rhombohedral Ti₈O₁₃ [R-3] | r2SCAN | κ_L along the highest-κ direction at room temperature (r2SCAN, BTE): 2.81 W/(m·K)
triclinic MgMo₃S₄ [P-1] | r2SCAN | κ_L along the highest-κ direction at room temperature (r2SCAN, BTE): 2.93 W/(m·K)
ThNF [R-3m] | r2SCAN | κ_L along the highest-κ direction at room temperature (r2SCAN, BTE): 10.35 W/(m·K)
monoclinic BaZn₂(PO₄)₂ [P2₁/c] | r2SCAN | κ_L along the highest-κ direction at room temperature (r2SCAN, BTE): 1.34 W/(m·K)
tetragonal MgBeTe₂ [I-42d] | r2SCAN | κ_L along the highest-κ direction at room temperature (r2SCAN, BTE): 16.74 W/(m·K)
orthorhombic Bi₂Ga₄O₉ [P2₁2₁2], temperature: 300 | r2SCAN | κ_L along the highest-κ direction at room temperature (r2SCAN, BTE): 2.24 W/(m·K) | isotopically pure average lattice thermal conductivity at room temperature (r2SCAN, BTE): 1.74 W/(m·K) | 4ph scattering rate Γ_4ph normalised by the total rate for heat-carrying modes at room temperature (BTE with r2SCAN force constants): 22.8 % | phonon MFP at 50% of cumulative κ_L at room temperature from the Boltzmann transport equation with r2SCAN: 13.2 nm | phononic thermal conductivity κ_ph parallel to the crystallographic a axis at room temperature from the BTE at the r2SCAN level: 1.26 W/(m·K) | κ_L along b at room temperature (r2SCAN, phonon BTE): 1.68 W/(m·K)
trigonal Sc₂TeO₆ [P321] | r2SCAN | κ_L along the highest-κ direction at room temperature (r2SCAN, BTE): 7.89 W/(m·K)
rhombohedral HgGa₄As₄Se [R3m] | r2SCAN | κ_L along the highest-κ direction at room temperature (r2SCAN, BTE): 5.64 W/(m·K)
zinc-blende MgSe [F-43m] | r2SCAN+rVV10 | κ_L along the highest-κ direction at room temperature (r2SCAN, BTE): 25.40 W/(m·K) | increase in lattice thermal conductivity on isotopic purification at room temperature (dispersion-corrected r2SCAN): 10.0 %
tetragonal SrAgTeF [P4/nmm] | r2SCAN+rVV10 | κ_L along the highest-κ direction at room temperature (r2SCAN, BTE): 1.06 W/(m·K)
cubic AlSb [F-43m] | r2SCAN | κ_L along the highest-κ direction at room temperature (r2SCAN, BTE): 61.27 W/(m·K)
Mg4ZnO5 [C2/m] | r2SCAN+rVV10 | κ_L along the highest-κ direction at room temperature (r2SCAN, BTE): 22.99 W/(m·K)
Cu2MgSiS4 [Pmn21] | r2SCAN | κ_L along the highest-κ direction at room temperature (r2SCAN, BTE): 5.34 W/(m·K)
tetragonal LiCaAl₃N₄ [I4₁/a] | r2SCAN | κ_L along the highest-κ direction at room temperature (r2SCAN, BTE): 5.17 W/(m·K)
10H-ZnS [P6₃mc] | r2SCAN | κ_L along the highest-κ direction at room temperature (r2SCAN, BTE): 30.48 W/(m·K)
tetragonal MgZrN₂ [I4₁/amd] | r2SCAN+rVV10 | κ_L along the highest-κ direction at room temperature (r2SCAN, BTE): 14.50 W/(m·K)